SiCl3F(ads) → SiCl2F(ads) + Cl(ads) on Si-terminated IrSi(011) (axes b < a < c); rev-vdW-DF2; transition-state Si–Cl bond length for the bond being broken 2.14 Å; ν‡ (magnitude of the imaginary frequency, fixed slab) 133 cm-1; q_Bader(ads) at the TS -0.23 e; ΔZPE‡ (forward) -0.03 eV
the reaction SiCl2CH3* → SiClCH3* + Cl* on Ru(0001); rev-vdW-DF2; transition-state Si–Cl bond length for the bond being broken 2.40 Å; ν‡ (magnitude of the imaginary frequency, fixed slab) 72 cm-1; q_Bader(ads) at the TS -0.09 e; ΔZPE‡ (forward) -0.01 eV
SiClOH_ads → SiOH_ads + Cl_ads on silicon-terminated tetragonal MoSi2(112); rev-vdW-DF2; transition-state Si–Cl bond length for the bond being broken 2.35 Å; ν‡ (magnitude of the imaginary frequency, fixed slab) 84 cm-1; q_Bader(ads) at the TS -0.29 e; ΔZPE‡ (forward) -0.03 eV
loss of one Cl atom from adsorbed SiCl(CH3)2 to the Ir(111) surface, leaving Si(CH3)2* and Cl*; rev-vdW-DF2; transition-state Si–Cl bond length for the bond being broken 2.56 Å; ν‡ (magnitude of the imaginary frequency, fixed slab) 81 cm-1; q_Bader(ads) at the TS 0.49 e; ΔZPE‡ (forward) -0.02 eV
decomposition of surface-bound SiCl3N(CH3)2 to SiCl2N(CH3)2* and Cl* on Ru/Si-terminated CsCl-type RuSi (110); rev-vdW-DF2; transition-state Si–Cl bond length for the bond being broken 2.18 Å; ν‡ (magnitude of the imaginary frequency, fixed slab) 89 cm-1; q_Bader(ads) at the TS -0.19 e; ΔZPE‡ (forward) -0.02 eV
cleavage of chlorine from surface-bound SiCl3CH3, with SiCl2CH3 and Cl both staying adsorbed, on TaSi2(10-12) terminated by silicon; rev-vdW-DF2; transition-state Si–Cl bond length for the bond being broken 2.28 Å; ν‡ (magnitude of the imaginary frequency, fixed slab) 56 cm-1; q_Bader(ads) at the TS -0.29 e; ΔZPE‡ (forward) -0.03 eV
loss of one Cl atom from adsorbed SiH2Cl to the surface, forming SiH2* and Cl*, on Si-terminated TiSi2 (C54) (111); rev-vdW-DF2; transition-state Si–Cl bond length for the bond being broken 2.85 Å; ν‡ (magnitude of the imaginary frequency, fixed slab) 49 cm-1; q_Bader(ads) at the TS -0.67 e; ΔZPE‡ (forward) -0.02 eV
reaction SiCl2N(CH3)2* → SiClN(CH3)2* + Cl* on Si-terminated ZrSi2(021) (axes c < a < b); rev-vdW-DF2 (remark: the barrier may be too low, as DFT didn't follow the whole path); transition-state Si–Cl bond length for the bond being broken 2.61 Å; ν‡ (magnitude of the imaginary frequency, fixed slab) 83 cm-1; q_Bader(ads) at the TS -0.91 e; ΔZPE‡ (forward) -0.01 eV
the reaction SiClOH* → SiOH* + Cl* on Si-terminated Mo3Si(110); rev-vdW-DF2; transition-state Si–Cl bond length for the bond being broken 2.99 Å; ν‡ (magnitude of the imaginary frequency, fixed slab) 133 cm-1; q_Bader(ads) at the TS -0.47 e; ΔZPE‡ (forward) -0.04 eV
cleavage of chlorine from surface-bound SiCl2CH2CHCH2, with SiClCH2CHCH2 and Cl both staying adsorbed, on CoSi2(111) terminated by silicon; rev-vdW-DF2; transition-state Si–Cl bond length for the bond being broken 2.84 Å; ν‡ (magnitude of the imaginary frequency, fixed slab) 86 cm-1; q_Bader(ads) at the TS -1.25 e; ΔZPE‡ (forward) -0.03 eV
the reaction SiH2Cl* → SiH2* + Cl* on Si-terminated TiSi(210) (axes b < c < a); rev-vdW-DF2; transition-state Si–Cl bond length for the bond being broken 2.75 Å; ν‡ (magnitude of the imaginary frequency, fixed slab) 98 cm-1; q_Bader(ads) at the TS -0.78 e; ΔZPE‡ (forward) -0.02 eV
the reaction SiCl2F2* → SiClF2* + Cl* on Si-terminated MnP-type RhSi(011) (axes b < a < c); rev-vdW-DF2; transition-state Si–Cl bond length for the bond being broken 2.15 Å; ν‡ (magnitude of the imaginary frequency, fixed slab) 132 cm-1; q_Bader(ads) at the TS -0.27 e; ΔZPE‡ (forward) -0.03 eV
loss of one Cl atom from adsorbed SiCl2(CH3)2 to the Ni(111) surface, leaving SiCl(CH3)2* and Cl*; rev-vdW-DF2 (remark: further bonds break past the saddle); transition-state Si–Cl bond length for the bond being broken 2.21 Å; ν‡ (magnitude of the imaginary frequency, fixed slab) 109 cm-1; q_Bader(ads) at the TS -0.11 e; ΔZPE‡ (forward) -0.01 eV
the reaction SiCl2(CH3)2* → SiCl(CH3)2* + Cl* on Cu(111); rev-vdW-DF2; transition-state Si–Cl bond length for the bond being broken 2.22 Å; ν‡ (magnitude of the imaginary frequency, fixed slab) 142 cm-1; q_Bader(ads) at the TS -0.17 e; ΔZPE‡ (forward) -0.02 eV
SiCl2F2_ads → SiClF2_ads + Cl_ads on silicon-terminated tetragonal WSi2(112); rev-vdW-DF2 (remark: the saddle is mainly another motion than the bond's breaking); transition-state Si–Cl bond length for the bond being broken 2.20 Å; ν‡ (magnitude of the imaginary frequency, fixed slab) 48 cm-1; q_Bader(ads) at the TS -0.48 e; ΔZPE‡ (forward) -0.03 eV
decomposition of adsorbed cyclo[C(CH3)(SiCl2)CHCHCHCH] to adsorbed cyclo[C(CH3)(SiCl)CHCHCHCH] and adsorbed Cl on Si-terminated PtSi(011) (cell axes b < a < c); rev-vdW-DF2; transition-state Si–Cl bond length for the bond being broken 3.12 Å; ν‡ (magnitude of the imaginary frequency, fixed slab) 57 cm-1; q_Bader(ads) at the TS -1.23 e; ΔZPE‡ (forward) -0.04 eV
surface reaction SiCl2OCH(CH2N(CH3)2)(CH3)(ads) → SiClOCH(CH2N(CH3)2)(CH3)(ads) + Cl(ads) on δ-Ni2Si(100) (Ni termination, b < a < c setting); rev-vdW-DF2; transition-state Si–Cl bond length for the bond being broken 2.94 Å; ν‡ (magnitude of the imaginary frequency, fixed slab) 60 cm-1; q_Bader(ads) at the TS -0.10 e; ΔZPE‡ (forward) -0.01 eV
the reaction SiH2Cl2* → SiH2Cl* + Cl* on Mo(321); rev-vdW-DF2 (remark: it probably has a faster way to split; the saddle is mainly another motion than the bond's breaking; further bonds break past the saddle); transition-state Si–Cl bond length for the bond being broken 2.14 Å; ν‡ (magnitude of the imaginary frequency, fixed slab) 145 cm-1; q_Bader(ads) at the TS -0.25 e; ΔZPE‡ (forward) -0.06 eV
decomposition of chemisorbed or physisorbed SiCl3CH3 to surface-bound SiCl2CH3 and Cl on Ni/Si-terminated NiSi(111); rev-vdW-DF2; transition-state Si–Cl bond length for the bond being broken 2.21 Å; ν‡ (magnitude of the imaginary frequency, fixed slab) 55 cm-1; q_Bader(ads) at the TS -0.21 e; ΔZPE‡ (forward) -0.02 eV
the reaction SiCl(CH3)3* → Si(CH3)3* + Cl* on W(110); rev-vdW-DF2; transition-state Si–Cl bond length for the bond being broken 2.46 Å; ν‡ (magnitude of the imaginary frequency, fixed slab) 151 cm-1; q_Bader(ads) at the TS -0.21 e; ΔZPE‡ (forward) -0.02 eV
cleavage of chlorine from surface-bound SiH2Cl, with SiH2 and Cl both staying adsorbed, on NiSi2(111) terminated by silicon; rev-vdW-DF2; transition-state Si–Cl bond length for the bond being broken 2.27 Å; ν‡ (magnitude of the imaginary frequency, fixed slab) 77 cm-1; q_Bader(ads) at the TS -0.07 e; ΔZPE‡ (forward) -0.02 eV
loss of one Cl atom from adsorbed SiHCl to the Co(0001) surface, leaving SiH* and Cl*; rev-vdW-DF2; transition-state Si–Cl bond length for the bond being broken 2.44 Å; ν‡ (magnitude of the imaginary frequency, fixed slab) 91 cm-1; q_Bader(ads) at the TS -0.01 e; ΔZPE‡ (forward) -0.01 eV
decomposition of chemisorbed or physisorbed SiClCH2CHCH2 to surface-bound SiCH2CHCH2 and Cl on Co/Si-terminated CoSi(100); rev-vdW-DF2 (remark: close to its periodic image, so may depend on the cell's size); transition-state Si–Cl bond length for the bond being broken 3.83 Å; ν‡ (magnitude of the imaginary frequency, fixed slab) 43 cm-1; q_Bader(ads) at the TS -0.26 e; ΔZPE‡ (forward) -0.01 eV
loss of one Cl atom from adsorbed SiH2Cl to the Rh(211) surface, leaving SiH2* and Cl*; rev-vdW-DF2; transition-state Si–Cl bond length for the bond being broken 2.51 Å; ν‡ (magnitude of the imaginary frequency, fixed slab) 86 cm-1; q_Bader(ads) at the TS 0.40 e; ΔZPE‡ (forward) -0.01 eV